{"compound": "dried amorphous SiO2, with strained, exposed Si and 1.4 free OH per nm²", "system": "reaction O-H* + GeH4 → O-GeH3* + H2, 1.45 nm² cell, gas at 10 Pa", "method": "transition-state theory on rev-vdW-DF2//r²SCAN+rVV10", "remark": "this method missed its lab check on sticking probabilities; one patch of a glass that a learned potential made; the slab has a lower form; with estimated vibrations", "log10 of the net turnover frequency in s⁻¹ at 150 °C, neglecting competing reactions": -17.2, "log10 of the net turnover frequency in s⁻¹ at 250 °C, neglecting competing reactions": -13.7, "log10 of the net turnover frequency in s⁻¹ at 350 °C, neglecting competing reactions": -11.3, "log10 of the net turnover frequency in s⁻¹ at 450 °C, neglecting competing reactions": -9.6}
{"compound": "a-Si3N4 with 4.3 NH2/nm² and 4.3 NH/nm²", "system": "reaction C6H4N3* + H2O → benzotriazole + OH* at a full inhibitor layer of benzotriazole (bound by benzotriazole + NH2* → C6H4N3* + NH3; 3.4 per nm²), cell footprint 1.16 nm², gas pressure set to 10 Pa", "method": "transition-state theory on HSE06-D3(BJ)//r²SCAN+rVV10", "remark": "r2SCAN+rVV10 missed its lab check on layers' densities and losses; its edge-sharing tetrahedra may be unusually reactive; one patch of a glass that a learned potential made; the loss may only thin the layer; the saddle covers only part of the step; the slab has a lower form; the top comes before the co-reactant splits", "log10 of the net turnover frequency in s⁻¹ at 150 °C, neglecting competing reactions": -15.9, "log10 of the net turnover frequency in s⁻¹ at 250 °C, neglecting competing reactions": -12.9, "log10 of the net turnover frequency in s⁻¹ at 350 °C, neglecting competing reactions": -10.8, "log10 of the net turnover frequency in s⁻¹ at 450 °C, neglecting competing reactions": -9.3}
{"compound": "amorphous HfO2 surface with an OH density of 6.7 nm⁻²", "system": "reaction O-H* + Ta(NMe2)5 → O-Ta(NMe2)4* + HNMe2 (Ta(NMe2)5 = pentakis(dimethylamido)tantalum), cell footprint 1.19 nm², gas pressure set to 10 Pa", "method": "transition-state theory on ωB97M-V//r²SCAN+rVV10", "remark": "r2SCAN+rVV10 missed its lab check on sticking probabilities; a lower, reacted state exists; an upper limit; no saddle was found; one patch of a glass that a learned potential made", "log10 of the net turnover frequency in s⁻¹ at 150 °C, neglecting competing reactions": 4.1, "log10 of the net turnover frequency in s⁻¹ at 250 °C, neglecting competing reactions": 4.1, "log10 of the net turnover frequency in s⁻¹ at 350 °C, neglecting competing reactions": 4.0, "log10 of the net turnover frequency in s⁻¹ at 450 °C, neglecting competing reactions": 4.0}